At the RPBE//r²SCAN+rVV10 level, the etch step (*Si)GeCl3 + HCl(g) → *SiH + GeCl4(g) (HCl breaking the last Ge-Si back bond; once the site has reacted with 2 Cl2; Ge in place of the reacting Si atom) on Si(100)-(2×1) passivated with one Cl per dimer atom (two per dimer) (surface unit cell of 1.18 nm²) (remark: not checked against measurements; includes the strain of a crowded layer) shows an adsorption energy of the reactant in the initial state, negative when bound of 0.02 eV, a ΔEr from isolated reactants to desorbed products of -3.69 eV, an energy change from the separated reactants to the products as adsorbed, desorption not included of -3.53 eV and a reaction energy of the product desorption step of -0.15 eV.
At the ωB97M-V//r²SCAN+rVV10 level, the reaction O-TaCl4* + BEt3 → O-TaEtCl3* + BEt2Cl (ligand swap with a co-reactant; following O-H* + TaCl5 → O-TaCl4* + HCl; the grafted Ta is bonded to one O and one OH of the surface) on α-cristobalite SiO2(101) surface with a single-silanol density of 4.9 nm⁻² (surface cell area 1.63 nm²) (remark: not checked against measurements) shows a ΔE_ads before reaction (negative if bound) of -0.65 eV, a reaction energy after desorption of the gaseous product, relative to the separated reactants of 0.54 eV, a best-site reaction energy including product desorption, from separated reactants to separated products (best of the sites found) of 0.29 eV, an E_rxn with the gaseous product still adsorbed, relative to the separated reactants of 0.00 eV and an E_des (product) of 0.54 eV.